First-principles data

## a-InGaZnO4 (low density, 4.75 g/cc), O atom (neighbours Ga at 1.82 Å (which has 4 O), In at 2.11 Å (5 O), In at 2.11 Å (5 O)), undefected host, quenched structure no. 5, broadening width 1 eV, energies corrected to reproduce the experimental peak in ZnO
LAK with a full core hole on r2SCAN geometries results
remark: such values missed their lab check; a learned potential made the glass
onset of the O K-edge absorption (where the cross-section reaches 0.25 Mb): 531.89 eV
centroid of the O K-edge absorption (over 528 to 548 eV): 538.44 eV
peak energy of the O K-edge absorption (1st of 4 peaks): 533.5 eV
peak energy of the O K-edge absorption (2nd of 4 peaks): 538.5 eV
peak energy of the O K-edge absorption (3rd of 4 peaks): 541.3 eV
peak energy of the O K-edge absorption (4th of 4 peaks): 546.4 eV